{"compound": "Sn2TiHfO6", "space_group": "No. 146", "system": "gap: G0W0", "method": "the Bethe-Salpeter equation (on r²SCAN's bands, from G0W0's gap)", "theoretical photon energy of the first bright exciton (counted from G0W0's gap) [eV]": 3.24}
{"compound": "Ta2Sn2O7", "space_group": "No. 4", "method": "Meep, on r²SCAN with the gap of HSE06", "wire-grid extinction ratio at 193 nm [dB]": 35.2, "wire-grid transmittance at 193 nm [%]": 20}
{"compound": "LuTlTe2(0001)", "space_group": "No. 166", "method": "r²SCAN+rVV10", "ionization energy [eV]": 3.74}
{"compound": "Ga4SiSe4", "space_group": "No. 82", "method": "HSEsol", "formation energy [eV/atom]": -0.57}
{"compound": "Al14Zn3Ta2Ge", "space_group": "No. 129", "method": "DFT (r2SCAN)", "density [g/cm³]": 5.32, "energy above competing phases [meV/atom]": 73, "cohesive energy [eV/atom]": 3.80, "states at Fermi level [per eV per atom]": 0.27}
{"compound": "antipolar orthorhombic zirconia", "method": "Boltzmann equation in r²SCAN", "share of the lattice thermal conductivity that is tunnelling between modes at 300 K by the Boltzmann equation in r2SCAN [%]": 6.04, "ratio of the best direction's lattice thermal conductivity to the worst's at 300 K by the Boltzmann equation in r2SCAN": 1.25, "lattice thermal conductivity in r2SCAN at 300 K in the worst direction [W/(m K)]": 9.40, "mean width of the phonons, as a share of their frequency, at 300 K by the Boltzmann equation in r2SCAN [%]": 1.66, "mean lattice thermal conductivity at 300 K by the Boltzmann equation in r2SCAN [W/(m K)]": 10.87, "experiment": "ZrO2 (phase not stated): thermal conductivity 2 W/(m K) (273 to 1473 K)"}
{"compound": "Y2NaSeS2", "space_group": "No. 194", "method": "DFT (r2SCAN)", "density [g/cm³]": 4.09, "energy above competing phases [meV/atom]": 76, "cohesive energy [eV/atom]": 5.02, "states at Fermi level [per eV per atom]": 0.39}
{"compound": "Ti4GeN3(10-13)", "space_group": "No. 194", "method": "DFT (r2SCAN)", "surface energy [J/m2]": 1.97}
{"compound": "TaHfN2", "space_group": "No. 123", "method": "DFT (r2SCAN)", "shear modulus [GPa]": 149, "Young's modulus [GPa]": 386}
{"compound": "Y2Rh3Cu", "space_group": "R-3m", "method": "DFT (PBEsol)", "shear modulus [GPa]": 55, "Young's modulus [GPa]": 147}
{"compound": "corundum-type lutetium sulfide", "system": "temperature: 300", "method": "DFT (r2SCAN)", "lattice thermal conductivity in its best direction at 300 K by the Boltzmann equation in r2SCAN [W/(m K)]": 7.66, "mean lattice thermal conductivity with one isotope of each element at 300 K by the Boltzmann equation in r2SCAN [W/(m K)]": 6.58, "share of the heat-carrying phonons' scattering that is by four-phonon collisions at 300 K by the Boltzmann equation in r2SCAN [%]": 5.9, "free path beyond which half of the heat is carried at 300 K by the Boltzmann equation in r2SCAN [nm]": 117.4, "lattice thermal conductivity along a at 300 K by the Boltzmann equation in r2SCAN [W/(m K)]": 6.02, "lattice thermal conductivity along b at 300 K by the Boltzmann equation in r2SCAN [W/(m K)]": 6.02}
{"compound": "Pd3Ca6SrO12", "space_group": "No. 1", "method": "DFT (r2SCAN)", "bulk modulus [GPa]": 115}
{"compound": "NiDy3Ge2", "space_group": "No. 62", "method": "DFT (r2SCAN)", "remark": "4f moments left out; the magnetic order is undecided", "net magnetic moment [μB/atom]": 0.14}
{"compound": "AlSc4N4", "space_group": "No. 139", "method": "DFT (PBEsol)", "formation energy [eV/atom]": -1.81}
{"compound": "BeMgSe2", "space_group": "No. 122", "method": "DFT (r2SCAN)", "bulk modulus [GPa]": 63}
{"compound": "MgWOF5", "space_group": "P4", "method": "r²SCAN+U", "remark": "the magnetic order is undecided", "largest atomic moment [μB]": 0.38, "magnetisation [T]": 0.10, "lead of parallel spins over the best other order [meV per magnetic atom]": 0.0}
{"compound": "ZnBe3Te4", "space_group": "P-43m", "method": "DFT (r2SCAN)", "lattice thermal conductivity along a at 300 K by the Boltzmann equation in r2SCAN [W/(m K)]": 24.36, "lattice thermal conductivity along b at 300 K by the Boltzmann equation in r2SCAN [W/(m K)]": 24.36, "lattice thermal conductivity along c at 300 K by the Boltzmann equation in r2SCAN [W/(m K)]": 24.36, "free path beyond which half of the heat is carried at 300 K by the Boltzmann equation in r2SCAN [nm]": 140.9, "mean lattice thermal conductivity with one isotope of each element at 300 K by the Boltzmann equation in r2SCAN [W/(m K)]": 27.52, "share of the heat-carrying phonons' scattering that is by four-phonon collisions at 300 K by the Boltzmann equation in r2SCAN [%]": 7.6}
{"compound": "TaHfB2N", "space_group": "No. 160", "method": "DFT (r2SCAN)", "shear modulus [GPa]": 200, "Young's modulus [GPa]": 490}
{"compound": "WAl2O6", "space_group": "No. 162", "system": "temperature: 300, grain: 20", "method": "DFT (PBEsol)", "lattice thermal conductivity along c at 300 K by the Boltzmann equation in PBEsol [W/(m K)]": 25.43}
{"compound": "In4AuSr(150)", "space_group": "No. 63", "method": "DFT (r2SCAN)", "work function [eV]": 3.74}
{"compound": "Sn2CdMgP4", "space_group": "No. 82", "method": "DD-r²SCANH with spin-orbit coupling", "excess of the least direct gap over the band gap by DD-r2SCANH [eV]": 0.00}
{"compound": "Zn4In5RhV2O18", "space_group": "C2/m", "method": "hybrid DFT (HSE06)", "theoretical least direct gap [eV]": 2.87, "density [g/cm³]": 6.36, "energy above competing phases [meV/atom]": 35}
{"compound": "TaPbO3F", "space_group": "No. 14", "method": "DFT (r2SCAN)", "formation energy [eV/atom]": -2.67}
{"compound": "rutile hafnium oxide", "system": "temperature: 300, grain: 20", "method": "Boltzmann equation in the hybrid HSE06", "mean lattice thermal conductivity at 300 K by the Boltzmann equation in HSE06 [W/(m K)]": 27.78, "lattice thermal conductivity in its worst direction at 300 K by the Boltzmann equation in HSE06 [W/(m K)]": 23.48, "ratio of the best direction's lattice thermal conductivity to the worst's at 300 K by the Boltzmann equation in HSE06": 1.55, "mean width of the phonons, as a share of their frequency, at 300 K by the Boltzmann equation in HSE06 [%]": 1.40, "share of the lattice thermal conductivity that is tunnelling between modes at 300 K by the Boltzmann equation in HSE06 [%]": 1.00, "mean lattice thermal conductivity in HSE06 at 300 K in grains of 20 nm [W/(m K)]": 9, "experiment": "HfO2 (monoclinic, P21/c): thermal conductivity 1.14 W/(m K)"}
{"compound": "Ge3N4 (germanium nitride)", "space_group": "No. 220", "method": "r²SCAN, quasi-harmonic to first order", "mean linear thermal expansion at 300 K by r2SCAN [10⁻⁶/K]": 2.7, "mean linear thermal expansion from 300 to 1000 K by r2SCAN [10⁻⁶/K]": 4.1, "mean Grüneisen parameter at 300 K by r2SCAN": 0.67, "thermal pressure coefficient at 300 K by r2SCAN [MPa/K]": 1.62}
{"compound": "Ga2HgSiAs4", "space_group": "No. 121", "method": "hybrid DFT (HSE06)", "formation energy [eV/atom]": -0.25}
{"compound": "SrMgTe2O6", "space_group": "No. 62", "method": "DFT (r2SCAN)", "net magnetic moment [μB/atom]": 0.00}
{"compound": "HfPb2Se4", "space_group": "No. 55", "method": "hybrid DFT (HSE06)", "theoretical least direct gap [eV]": 1.58}
{"compound": "Cd3MgSe4", "space_group": "No. 215", "method": "r²SCAN+rVV10", "net magnetic moment [μB/atom]": 0.00}
{"compound": "NOF6B", "space_group": "No. 5", "method": "r²SCAN+rVV10", "formation energy [eV/atom]": -1.68}
{"compound": "Hf4AlN3(10-12)", "space_group": "No. 194", "method": "DFT (r2SCAN)", "work function [eV]": 3.26}
{"compound": "CdAgSCl", "space_group": "No. 123", "method": "r²SCANh", "net magnetic moment [μB/atom]": 0.00}